Computed values

Formula	Space group	System	Theory	Remark	Result	experiment
Ca3La3Rh3Pd2Pt	C2, #5	-	PBEsol	doubtful: it relaxed to a cell whose proportions differ from the given one's by over 8%	density of states within about 0.4 eV of the Fermi energy 0.386 states/eV per atom; Γ-point frequency of the computational cell's topmost phonon branch 195.2 1/cm; alloy formation enthalpy from the Amm2 parent compounds CaLaRhPt and CaLaRhPd -1.233 meV per atom	-
CuAg2SbTe4	Cmmm, #65	-	HSE12	-	density of states within about 0.4 eV of the Fermi energy 0.372 states/eV per atom; Γ-point frequency of the computational cell's topmost phonon branch 143.2 1/cm	-
CrGe2	Fmmm	-	PBEsol	doubtful: it relaxed to a cell whose proportions differ from the given one's by over 8%	density of states within about 0.4 eV of the Fermi energy 0.351 states/eV per atom; Γ-point frequency of the computational cell's topmost phonon branch 293.9 1/cm	-
AlB2-type MgB2	P6/mmm, #191	-	HISS	-	density of states within about 0.4 eV of the Fermi energy 0.175 states/eV per atom	-
IrInO4	P21/c, #14	-	LDA	-	density of states within about 0.4 eV of the Fermi energy 0.537 states/eV per atom	-
Cu3ZnO4	P-43m, #215	-	LDA+U	-	density of states within about 0.4 eV of the Fermi energy 0.803 states/eV per atom	-
pyrite-type NiAs2	-	-	r2SCAN	-	density of states within about 0.4 eV of the Fermi energy 0.236 states/eV per atom	-
antiperovskite Mn4N	-	-	MS-B86bl	-	density of states within about 0.4 eV of the Fermi energy 0.953 states/eV per atom; spin polarization near the Fermi level -25.83 %; max. atomic spin moment m_s 3.818 μB	ordered moment 0.9 μB (for Mn, face-centre Mn site, antiparallel to corner Mn)
Ta3PdZn2	P4/mmm, #123	-	AM05	-	density of states within about 0.4 eV of the Fermi energy 0.863 states/eV per atom	-
Sc4HfTiIr6	C2/m, #12	(100) in-plane biaxial strain of -1%	r²SCAN+SOC	-	density of states within about 0.4 eV of the Fermi energy 0.470 states/eV per atom	-
Ba4Cd	P-1	-	HSE06	-	density of states within about 0.4 eV of the Fermi energy 1.095 states/eV per atom; Γ-point frequency of the computational cell's topmost phonon branch 83.81 1/cm	-
Mn4CoGa	C2/m, #12	-	r2SCAN	-	density of states within about 0.4 eV of the Fermi energy 1.140 states/eV per atom; spin polarization near the Fermi level 2.26 %; max. atomic spin moment m_s 2.890 μB	-
WRu2Ni	P4/mmm, #123	-	WC	-	density of states within about 0.4 eV of the Fermi energy 0.721 states/eV per atom	-
Ti4CN	Cmmm, #65	-	LAK	-	density of states within about 0.4 eV of the Fermi energy 0.499 states/eV per atom	-
Cu2Sb-type MnAlGe	-	-	LDA	-	density of states within about 0.4 eV of the Fermi energy 0.619 states/eV per atom; spin polarization near the Fermi level -32.21 %; max. atomic spin moment m_s 1.941 μB	ordered moment 1.7 μB (Cu2Sb type, for Mn, M(I) site)
WHf3Se8	P-6m2, #187	-	r²SCAN+rVV10	-	density of states within about 0.4 eV of the Fermi energy 0.208 states/eV per atom	-
Sr2LaHfO6	C2/m, #12	-	OFR2	-	density of states within about 0.4 eV of the Fermi energy 0.942 states/eV per atom	-
TaIr5	P2/m, #10	-	LAK	-	density of states within about 0.4 eV of the Fermi energy 0.605 states/eV per atom	-
Ca2NiRh	Immm	-	BLYP	-	density of states within about 0.4 eV of the Fermi energy 0.553 states/eV per atom	-
BaSrLa2Au8	Immm, #71	-	r2SCAN	-	density of states within about 0.4 eV of the Fermi energy 0.548 states/eV per atom	-
Y2Mn4SnSi3	Amm2	-	r2SCAN	-	density of states within about 0.4 eV of the Fermi energy 0.586 states/eV per atom; spin polarization near the Fermi level -10.72 %; Γ-point frequency of the computational cell's topmost phonon branch 373.8 1/cm; max. atomic spin moment m_s 2.560 μB; alloy formation enthalpy from the I4/mmm parent compounds YMn2Si2 and YMn2Sn2 64.83 meV per atom	-
Al5N2Sb3	Imm2, #44	-	HISS	-	density of states within about 0.4 eV of the Fermi energy 0.086 states/eV per atom	-
Ru2IrZn6Pd3	Cmmm, #65	-	r2SCAN	-	density of states within about 0.4 eV of the Fermi energy 0.657 states/eV per atom; Γ-point frequency of the computational cell's topmost phonon branch 236.6 1/cm	-
Lu2InSn3O6	C2/m, #12	-3% (010) biaxial strain, out-of-plane dimension fixed	HSEsol+SOC	-	density of states within about 0.4 eV of the Fermi energy 0.108 states/eV per atom; strain energy per atom 29.90 meV per atom; average in-plane stress (σ_xx + σ_yy)/2 (tensile > 0) -10.88 GPa	-
SmNi2P2	Fmmm	+3% biaxial strain in the (001) plane, other dimensions held	HSE03	-	density of states within about 0.4 eV of the Fermi energy 0.476 states/eV per atom; max. atomic spin moment m_s 5.295 μB	-
B2 RuSi	-	-	LDA	-	density of states within about 0.4 eV of the Fermi energy 0.147 states/eV per atom	-
Al8As3N5	I-4m2, #119	-	optB86b-vdW	-	density of states within about 0.4 eV of the Fermi energy 0.156 states/eV per atom	-
TaWO4	P-421m, #113	-	r2SCAN	-	density of states within about 0.4 eV of the Fermi energy 0.339 states/eV per atom	-
SrSi2	P-3m1, #164	-	LDA	-	density of states within about 0.4 eV of the Fermi energy 0.261 states/eV per atom	-
Nb10CoRh	C2/m, #12	-	WC	-	density of states within about 0.4 eV of the Fermi energy 0.915 states/eV per atom	-
BaSrAg2Ga6	Amm2, #38	-	r2SCAN	-	density of states within about 0.4 eV of the Fermi energy 0.360 states/eV per atom; Γ-point frequency of the computational cell's topmost phonon branch 203.9 1/cm; alloy formation enthalpy from the I4mm parent compounds BaAgGa3 and SrAgGa3 0.672 meV per atom	-
HfPt4Se9Te	P3m1, #156	-	r2SCAN	-	density of states within about 0.4 eV of the Fermi energy 0.206 states/eV per atom	-